An ordered monolayer of the carboxylic acid C12H25NO2 (R-COOH → RCOO* + ½ H2, R = 11-aminoundecyl) on bare Ni(111) (3.85 molecules per nm², 1 per cell) was studied in optB88-vdW on rev-vdW-DF2 geometries (remark: not checked against measurements), where its monolayer formation energy per molecule from the uncoated substrate and the vapor (negative values favorable) equals -2.33 eV.
An In atom (with a share of the trapped electrons; neighbours O at 2.16, 2.26, 2.33, 2.40 and 2.42 Å; nearest metal Zn at 2.77 Å; 3.04 Å from the defect) at interstitial H (charge -1; as a hydroxyl; nearest metals Zn at 2.2 Å, In at 2.4 Å, In at 2.6 Å, Zn at 2.7 Å and Zn at 2.8 Å) in In-Ga-Zn oxide (amorphous, 2:1:3 metal atomic ratio) was studied in LAK ΔSCF on r²SCAN geometries (remark: not checked against measurements; a learned potential made the glass; it may ionize in a larger cell; metals trap two of the electrons, and in HSE06 such forms are almost never as stable as charge +1; without the cell's charged background, about 0.2 eV higher per unit of positive charge), where its In 3d core-level binding energy shift relative to the In average in the defect-free film equals -0.96 eV.
Within PW6B95-D3(BJ)//ωB97X-D3(BJ), the gas-phase addition reaction between MoO2(acac)2 and HCHO that gives Mo(HCOO)(acac)2(OH) (acac: acetylacetonate) (remark: not checked against measurements) is found to have a ΔHTS (T = 298 K, triplet, step 1/2, rel. to separated reactants) of 213.5 kJ mol⁻¹.
A pair made of an O vacancy defect and a substitutional Ca impurity at the Hf site in monoclinic hafnia (charge +1, spin 1/2, on the O site with 3 Hf at a mean 2.08 Å, about C1 symmetry, nucleus: O with 2 Hf at 2.12 to 2.23 Å and 1 Ca at 2.26 Å, with the most spin) was studied in hybrid DFT (HSE06) (remark: this charge is never the stable one), where its Fermi contact hyperfine coupling a_iso of ¹⁷O equals -44.9 MHz, its anisotropic ¹⁷O hyperfine coupling constant b (A∥ = a + 2b) equals -123 MHz, its oxygen-17 quadrupole coupling constant (QCC) equals -14.5 MHz, its electric field gradient asymmetry parameter equals 0.07, its net spin within the atom's Voronoi cell equals 0.826 electrons and its l = 0 projected spin population in the atom's PAW sphere equals 0.012 electrons.
single Sc adatom on a free-standing pristine 1T-HfSe2 monolayer (adsorption site, 48-atom periodic sheet) was studied in HSE06+rVV10 on r²SCAN+rVV10 geometries (remark: the spin state depends on the k-mesh), where its HOMO energy relative to the vacuum level on the atom's side equals -4.52 eV and its E_LUMO − E_vac (atom side) equals -4.07 eV.
Within r²SCAN with half a core hole, an O atom (neighbours Ga at 1.87 Å (which has 5 O), Ga at 1.89 Å (4 O), Zn at 2.00 Å (4 O), In at 2.24 Å (6 O)) in amorphous phase of InGaZnO4 (3 K/ps quench) (no defects, quench #8, broadening = 1 eV, energy calibrated to expt. ZnO peak) (remark: not checked against measurements; a learned potential made the glass) is found to have an oxygen K-edge photoabsorption cross section at peak 1 of 3 of 1.33 Mb, an O K-edge XAS peak cross-section (peak 2 of 3) of 1.05 Mb and an O K-edge XAS peak height (absolute cross section, 3rd of 3 peaks) of 0.63 Mb.
Within r²SCAN+rVV10, zirconium-doped, cation-deficient AlN, hexagonal BN-like polymorph with planarity enforced, 6.25% dopant and 2.08% compensating vacancies on cation sites (+2% biaxial strain relative to the wurtzite phase's (0001) plane, one Al44Zr3N48 SQS cell) is found to have a unit-cell volume per cation site of 19.36 Å^3, an axial ratio of 1.349 and an average biaxial film stress σf (compressive negative) of -16.5 GPa.
A surface O atom (bonded to 3 Ru, and to Ga of the adsorbate; 0.1 Å above the adsorbate-free surface's top heavy atom) beside intact adsorbed GaCl3 on O-precovered Ru(0001) (0.25 ML, hcp sites, 2×2) (adsorbed at an areal density of 0.99/nm²) was studied in r²SCAN ΔSCF on r²SCAN+rVV10 geometries (remark: its lab check passed, but had no case like this; at best metastable, as a reacted form is lower), where its O 1s BE (vs. EF, one-point calibration to experiment) equals 530.78 eV.
the aqueous reaction Si(OH)3-NH2 + HF2⁻ (Si–N scission, SiN_x cluster model) (microsolvated by 6 extra waters, 1 mol/L etchant, associative route) was studied in ωB97M-V/SMD//B3LYP-D4 (remark: this method missed its lab check; the change with temperature is unreliable; ωB97M-V's Si-N barriers are far below those from measured etch rates), where its activation free energy at 80 °C (largest rise from the reactants or any earlier minimum) equals 34.6 kJ mol⁻¹ and its log10 of the Eyring rate constant per bond (s⁻¹) at 80 °C and 1 M etchant equals 7.8.
Within r²SCAN+rVV10, a supported indium cluster of 5 atoms on uncovered CoSi2(111) (Si-Co-Si trilayer-terminated) (lowest-lying isomer found, unreacted with the support) (remark: this method missed its lab check; a much lower form may have been missed; a larger cell may hold a lower, longer shape; the flat form may be barely stable, or a saddle; the heaped form may be barely stable, or a saddle; the flat form isn't level) is found to have an energy gain per atom on clustering of isolated adatoms (positive if clustering is favourable) of -0.27 eV, an energy required to detach a single atom from the cluster onto the bare surface as an isolated adatom of -0.79 eV, an Eb/n relative to isolated gas-phase atoms (positive = bound) of 3.20 eV and a binding energy relative to separate adsorbed clusters of 3 and 2 atoms (positive if bound) of -0.76 eV.
Within TASK on r²SCAN+rVV10 geometries, HfS2 (P-3m1) with P on 5.56% of the S sites (1.7×10²¹ cm⁻³) (ordered uncharged dopants in a bulk layered crystal, r2SCAN+rVV10-optimized lattice of the undoped material, spin-orbit effects ignored) (remark: the same calculation in HSE06 missed its lab check) is found to have a calculated bandgap shift of the undoped host with the same number of holes and a uniform compensating background of 0.064 eV, a m*_opt (undoped host + jellium, same hole concentration) of 0.971 m0 and an unscreened plasma frequency ħω_p (undoped host, same hole density, compensating jellium) of 1.53 eV.
Within DFT (PBEsol), the A step (close-packed, with a square microfacet) on the (111) surface of Pt [Fm-3m] (unreconstructed, one layer high, from the vicinal (112) surface with terraces 6.4 Å wide, for the Pt atom with 7 neighbours within 3.32 Å) is found to have a z − z_bulk (z along the outward normal of the vicinal surface) of -0.21 Å, a mean bond-length relaxation (d − d_bulk)/d_bulk of -2.4 % and an occupied d-band center relative to the Fermi level of -2.65 eV.